2H-SiC (space group P63mc), started as wurtzite by GFN1-xTB (tight binding) -> energy relative to the P63mc structure 26.67 meV/atom
B1 ZnS by r2SCAN meta-GGA -> energy relative to the P63mc structure 313.8 meV/atom